HfTi₅C₃N₃ (P4mm, tetragonal) was studied in DFT-HSE06, where its density of states within about 0.4 eV of the Fermi level equals 0.253 states/eV per atom.

BaPbCl4 (P4/mmm) was studied in DFT-HSE06, where its volume equals 30.8 Å³/atom.

The point defect Pb_Sn (site 3 of 3) in Sn₃Ge₂Si₇ (P3m1, trigonal) (1-in-9 replacement) was studied in DFT-HSE06 (remark: doubtful: it includes the strain energy of another functional's geometry), where its substitution energy equals 0.71 eV.

The point defect Y_Sc in ScCu₅Sn₂ (P4/mmm, tetragonal) (1-in-4 replacement) was studied in DFT-PBEsol, where its density of states within about 0.4 eV of the Fermi level equals 0.327 states/eV per atom.